Simulation summary

When Lu4Sb3Se in Cmmm (spin-orbit: if heavy) is calculated with the Boltzmann equation for a metal (r²SCAN, scaled by Ziman's formula, with PBEsol's spin-orbit correction), the phonon-limited resistivity at 77 K from the Ziman formula (r2SCAN, including any spin-orbit correction) is 4.04 micro-ohm cm.
When lithium palladium phosphide (LiPd2P) in Fm-3m is calculated with r2SCAN meta-GGA, the shear modulus is 38 GPa and the E is 103 GPa.
We ran r²SCANh on CdZnSiTe4 in I-4 and found that its computed VBM–CBM gap is 1.81 eV.
We ran r²SCAN+rVV10 on K4Sr28Sn11Bi28 in P-4 and found that its lattice thermal conductivity along the a axis at room temperature from the Boltzmann transport equation with r2SCAN is 0.26 W m⁻¹ K⁻¹, its phonon thermal conductivity along b at room temperature from r²SCAN Boltzmann transport calculations is 0.26 W m⁻¹ K⁻¹, its c-axis κ_lat at room temperature from first-principles Boltzmann transport (r²SCAN) is 0.28 W m⁻¹ K⁻¹, its r2SCAN BTE mean free path Λ50 at 50% thermal conductivity accumulation at room temperature is 20.8 nm, its mean κ_lat at room temperature with no phonon–isotope scattering (r2SCAN phonon BTE) is 0.27 W m⁻¹ K⁻¹ and its four-phonon scattering fraction for heat-carrying modes at room temperature from the Boltzmann transport equation with r2SCAN is 10.4 %.